DFT results

## PdBr$_2$ (palladium(II) bromide) (space group C2/c), shear strain of +1.2% between the [001] and [010] directions
DFT-LDA results
remark: doubtful: the gap is so narrow that the bands may be inverted
m$_e$*: 0.58 m_0

## ordered Hf$_{0.25}$Zr$_{0.75}$O$_2$ (space group Pmm2), -0.8% [010] uniaxial strain
DFT (PBEsol) results
m$_e$*: 0.79 m_0

## ordered Mg$_{0.5}$Zn$_{0.5}$Se (space group P6$_3$mc)
GLLB-SC results
m$_e$*: 0.17 m_0

## BaHI (space group P4/nmm)
DFT (PBE) results
m$_e$*: 0.46 m_0

## double perovskite LiSr2ReO6 (space group Fm-3m), +3% uniaxial strain along [111]
DFT (r2SCAN) results
m$_e$*: 0.99 m_0

## ordered Ga$_{0.5}$Al$_{0.5}$P (space group P3m1), -1.5% [11-20] uniaxial strain
MS2 results
m$_e$*: 0.38 m_0

## GeO$_6$Si$_2$ (space group C2), +1.6% biaxial strain parallel to (100)
DFT (PBE) results
m$_e$*: 0.53 m_0

## vacancy-ordered double perovskite cesium hexachlorostannate, -1.2% biaxial strain parallel to (001)
DFT (PBEsol) results
m$_e$*: 0.54 m_0

## SbSBr (antimony sulfobromide) (space group Pnma), -1% biaxial strain parallel to (010)
PBE+D3 results
remark: doubtful: the k-points may have missed a band edge, or a crossing of bands
m$_e$*: 0.37 m_0

## ordered In$_{0.75}$Ga$_{0.25}$Te$_{0.5}$S$_{0.5}$ (space group P3m1), +1.5% biaxial strain parallel to (0001)
DFT (r2SCAN) results
m$_e$*: 0.14 m_0

## rock-salt potassium bromide
rSCAN results
m$_e$*: 0.38 m_0
measured: electron mass = 0.7 m_e (polaron mass, low temperature, cyclotron resonance)

## AgAl5Se8 (space group F-43m)
PBE+D3 results
m$_e$*: 0.09 m_0

## Bi$_2$S$_3$ (bismuth sulfide) (space group Pnma), fixed Bi$_2$Se$_3$ cell
DFT (PBE) results
m$_e$*: 0.37 m_0

## cinnabar (HgS) (space group P3221), -0.75% biaxial strain in the (10-10) plane
PBE+D3(BJ) results
m$_e$*: 0.70 m_0
measured: unstrained HgS (β, F-43m): electron mass = 0.028 m_e

## γ-silicon nitride (space group Fd-3m), pressurized to 16 GPa
revPBE results
m$_e$*: 0.38 m_0
measured: Si3N4 (amorphous): electron mass = 0.5 m_e (film, approximate value)

## GeN$_4$Si$_2$ (space group P2$_1$/m)
DFT (PBE) results
remark: doubtful
m$_e$*: 0.45 m_0